[r2SCAN+U] FeSc(AsO4)2 (I-4m2, No. 119): one-dimensional r.m.s. amplitude of vibration of iron atoms at 298 K = 0.079 angstrom, one-dimensional r.m.s. amplitude of vibration of scandium atoms at 298 K = 0.065 angstrom, one-dimensional r.m.s. amplitude of vibration of arsenic atoms at 298 K = 0.061 angstrom, one-dimensional r.m.s. amplitude of vibration of oxygen atoms at 298 K = 0.090 angstrom
[r2SCAN] ScAlO3 (R-3, No. 148): one-dimensional r.m.s. amplitude of vibration of scandium atoms at 298 K = 0.062 angstrom, one-dimensional r.m.s. amplitude of vibration of aluminum atoms at 298 K = 0.059 angstrom, one-dimensional r.m.s. amplitude of vibration of oxygen atoms at 298 K = 0.067 angstrom
[r2SCAN] Ba3Al5 (P63/mmc, No. 194): one-dimensional r.m.s. amplitude of vibration of barium atoms at 298 K = 0.138 angstrom, one-dimensional r.m.s. amplitude of vibration of aluminum atoms at 298 K = 0.121 angstrom
[r2SCAN] Y6UO12 (R-3, No. 148): one-dimensional r.m.s. amplitude of vibration of yttrium atoms at 298 K = 0.067 angstrom, one-dimensional r.m.s. amplitude of vibration of uranium atoms at 298 K = 0.054 angstrom, one-dimensional r.m.s. amplitude of vibration of oxygen atoms at 298 K = 0.083 angstrom
[r2SCAN] La3Nb2N6 (I4/mmm, No. 139): one-dimensional r.m.s. amplitude of vibration of lanthanum atoms at 298 K = 0.074 angstrom, one-dimensional r.m.s. amplitude of vibration of niobium atoms at 298 K = 0.057 angstrom, one-dimensional r.m.s. amplitude of vibration of nitrogen atoms at 298 K = 0.097 angstrom
[r2SCAN+U] TaMoO4 (I41md): one-dimensional r.m.s. amplitude of vibration of tantalum atoms at 298 K = 0.062 angstrom, one-dimensional r.m.s. amplitude of vibration of molybdenum atoms at 298 K = 0.057 angstrom, one-dimensional r.m.s. amplitude of vibration of oxygen atoms at 298 K = 0.081 angstrom
[r2SCAN] Sr2Cu(PO4)2 (C2/m): one-dimensional r.m.s. amplitude of vibration of strontium atoms at 298 K = 0.089 angstrom, one-dimensional r.m.s. amplitude of vibration of copper atoms at 298 K = 0.081 angstrom, one-dimensional r.m.s. amplitude of vibration of phosphorus atoms at 298 K = 0.078 angstrom, one-dimensional r.m.s. amplitude of vibration of oxygen atoms at 298 K = 0.102 angstrom
[r2SCAN+rVV10] K2CuNbSe4 (Fddd, No. 70): one-dimensional r.m.s. amplitude of vibration of potassium atoms at 298 K = 0.172 angstrom, one-dimensional r.m.s. amplitude of vibration of copper atoms at 298 K = 0.149 angstrom, one-dimensional r.m.s. amplitude of vibration of niobium atoms at 298 K = 0.113 angstrom, one-dimensional r.m.s. amplitude of vibration of selenium atoms at 298 K = 0.147 angstrom
[r2SCAN] Ag2PdPt3S8 (P2/m): one-dimensional r.m.s. amplitude of vibration of silver atoms at 298 K = 0.124 angstrom, one-dimensional r.m.s. amplitude of vibration of palladium atoms at 298 K = 0.074 angstrom, one-dimensional r.m.s. amplitude of vibration of platinum atoms at 298 K = 0.074 angstrom, one-dimensional r.m.s. amplitude of vibration of sulfur atoms at 298 K = 0.085 angstrom
[r2SCAN] Sr4NF5 (Immm, No. 71): one-dimensional r.m.s. amplitude of vibration of strontium atoms at 298 K = 0.089 angstrom, one-dimensional r.m.s. amplitude of vibration of nitrogen atoms at 298 K = 0.093 angstrom, one-dimensional r.m.s. amplitude of vibration of fluorine atoms at 298 K = 0.119 angstrom
[r2SCAN] double perovskite La2MgSnO6: one-dimensional r.m.s. amplitude of vibration of lanthanum atoms at 298 K = 0.072 angstrom, one-dimensional r.m.s. amplitude of vibration of magnesium atoms at 298 K = 0.069 angstrom, one-dimensional r.m.s. amplitude of vibration of tin atoms at 298 K = 0.056 angstrom, one-dimensional r.m.s. amplitude of vibration of oxygen atoms at 298 K = 0.083 angstrom
[r2SCAN+rVV10] MnPtSe4 (C2/m): one-dimensional r.m.s. amplitude of vibration of manganese atoms at 298 K = 0.099 angstrom, one-dimensional r.m.s. amplitude of vibration of platinum atoms at 298 K = 0.086 angstrom, one-dimensional r.m.s. amplitude of vibration of selenium atoms at 298 K = 0.098 angstrom
[r2SCAN+rVV10] Ac2GeCl2 (P-3m1, No. 164): one-dimensional r.m.s. amplitude of vibration of actinium atoms at 298 K = 0.090 angstrom, one-dimensional r.m.s. amplitude of vibration of germanium atoms at 298 K = 0.089 angstrom, one-dimensional r.m.s. amplitude of vibration of chlorine atoms at 298 K = 0.112 angstrom
[r2SCAN+rVV10] plumboselite (Pb3O2(SeO3)) (Cmc21, No. 36): one-dimensional r.m.s. amplitude of vibration of lead atoms at 298 K = 0.110 angstrom, one-dimensional r.m.s. amplitude of vibration of selenium atoms at 298 K = 0.099 angstrom, one-dimensional r.m.s. amplitude of vibration of oxygen atoms at 298 K = 0.127 angstrom
[r2SCAN] La3V2N6 (I4/mmm, No. 139): one-dimensional r.m.s. amplitude of vibration of lanthanum atoms at 298 K = 0.065 angstrom, one-dimensional r.m.s. amplitude of vibration of vanadium atoms at 298 K = 0.061 angstrom, one-dimensional r.m.s. amplitude of vibration of nitrogen atoms at 298 K = 0.077 angstrom
[r2SCAN+U] Dy2NiMnO6 (P21/c, No. 14): one-dimensional r.m.s. amplitude of vibration of dysprosium atoms at 298 K = 0.064 angstrom, one-dimensional r.m.s. amplitude of vibration of nickel atoms at 298 K = 0.060 angstrom, one-dimensional r.m.s. amplitude of vibration of manganese atoms at 298 K = 0.053 angstrom, one-dimensional r.m.s. amplitude of vibration of oxygen atoms at 298 K = 0.072 angstrom
[r2SCAN] SrAgF4 (C2/m): one-dimensional r.m.s. amplitude of vibration of silver atoms at 298 K = 0.110 angstrom, one-dimensional r.m.s. amplitude of vibration of strontium atoms at 298 K = 0.093 angstrom, one-dimensional r.m.s. amplitude of vibration of fluorine atoms at 298 K = 0.124 angstrom
[r2SCAN] Ga8SbAs7 (F-43m): one-dimensional r.m.s. amplitude of vibration of gallium atoms at 298 K = 0.094 angstrom, one-dimensional r.m.s. amplitude of vibration of antimony atoms at 298 K = 0.088 angstrom, one-dimensional r.m.s. amplitude of vibration of arsenic atoms at 298 K = 0.086 angstrom
[r2SCAN] Y4C7 (P21/c, No. 14): one-dimensional r.m.s. amplitude of vibration of yttrium atoms at 298 K = 0.071 angstrom, one-dimensional r.m.s. amplitude of vibration of carbon atoms at 298 K = 0.079 angstrom
[r2SCAN] Er3NiAl3Ge2 (P-62m, No. 189): one-dimensional r.m.s. amplitude of vibration of erbium atoms at 298 K = 0.071 angstrom, one-dimensional r.m.s. amplitude of vibration of nickel atoms at 298 K = 0.083 angstrom, one-dimensional r.m.s. amplitude of vibration of aluminum atoms at 298 K = 0.080 angstrom, one-dimensional r.m.s. amplitude of vibration of germanium atoms at 298 K = 0.073 angstrom
[r2SCAN] spinel Hf3N4: one-dimensional r.m.s. amplitude of vibration of hafnium atoms at 298 K = 0.058 angstrom, one-dimensional r.m.s. amplitude of vibration of nitrogen atoms at 298 K = 0.065 angstrom
[r2SCAN] NiTi2S4 (C2/m): one-dimensional r.m.s. amplitude of vibration of nickel atoms at 298 K = 0.094 angstrom, one-dimensional r.m.s. amplitude of vibration of titanium atoms at 298 K = 0.082 angstrom, one-dimensional r.m.s. amplitude of vibration of sulfur atoms at 298 K = 0.074 angstrom
[r2SCAN] Yb2O2S (P-3m1, No. 164): one-dimensional r.m.s. amplitude of vibration of ytterbium atoms at 298 K = 0.064 angstrom, one-dimensional r.m.s. amplitude of vibration of oxygen atoms at 298 K = 0.074 angstrom, one-dimensional r.m.s. amplitude of vibration of sulfur atoms at 298 K = 0.074 angstrom
[r2SCAN] chalcopyrite AgGaSe2: one-dimensional r.m.s. amplitude of vibration of silver atoms at 298 K = 0.182 angstrom, one-dimensional r.m.s. amplitude of vibration of gallium atoms at 298 K = 0.115 angstrom, one-dimensional r.m.s. amplitude of vibration of selenium atoms at 298 K = 0.124 angstrom
[r2SCAN+U] FeGeMoO6 (P42nm, No. 102): one-dimensional r.m.s. amplitude of vibration of iron atoms at 298 K = 0.063 angstrom, one-dimensional r.m.s. amplitude of vibration of germanium atoms at 298 K = 0.055 angstrom, one-dimensional r.m.s. amplitude of vibration of molybdenum atoms at 298 K = 0.052 angstrom, one-dimensional r.m.s. amplitude of vibration of oxygen atoms at 298 K = 0.068 angstrom
[r2SCAN] NaBa3RuO6 (R-3c, No. 167): one-dimensional r.m.s. amplitude of vibration of sodium atoms at 298 K = 0.101 angstrom, one-dimensional r.m.s. amplitude of vibration of barium atoms at 298 K = 0.082 angstrom, one-dimensional r.m.s. amplitude of vibration of ruthenium atoms at 298 K = 0.063 angstrom, one-dimensional r.m.s. amplitude of vibration of oxygen atoms at 298 K = 0.089 angstrom
[r2SCAN] YSi3 (I4/mmm): one-dimensional r.m.s. amplitude of vibration of yttrium atoms at 298 K = 0.082 angstrom, one-dimensional r.m.s. amplitude of vibration of silicon atoms at 298 K = 0.087 angstrom
[r2SCAN+rVV10] 4H-NbSe2 (P-6m2): one-dimensional r.m.s. amplitude of vibration of niobium atoms at 298 K = 0.077 angstrom, one-dimensional r.m.s. amplitude of vibration of selenium atoms at 298 K = 0.084 angstrom
[r2SCAN] C15 HfZn2: one-dimensional r.m.s. amplitude of vibration of hafnium atoms at 298 K = 0.068 angstrom, one-dimensional r.m.s. amplitude of vibration of zinc atoms at 298 K = 0.080 angstrom
[r2SCAN+U] NiPtO3 (R-3, No. 148): one-dimensional r.m.s. amplitude of vibration of nickel atoms at 298 K = 0.064 angstrom, one-dimensional r.m.s. amplitude of vibration of platinum atoms at 298 K = 0.049 angstrom, one-dimensional r.m.s. amplitude of vibration of oxygen atoms at 298 K = 0.068 angstrom
[r2SCAN+rVV10] PdBr2 (C2/c): one-dimensional r.m.s. amplitude of vibration of palladium atoms at 298 K = 0.146 angstrom, one-dimensional r.m.s. amplitude of vibration of bromine atoms at 298 K = 0.163 angstrom
[r2SCAN+rVV10] SrCa8As6 (R-3): one-dimensional r.m.s. amplitude of vibration of strontium atoms at 298 K = 0.111 angstrom, one-dimensional r.m.s. amplitude of vibration of calcium atoms at 298 K = 0.117 angstrom, one-dimensional r.m.s. amplitude of vibration of arsenic atoms at 298 K = 0.106 angstrom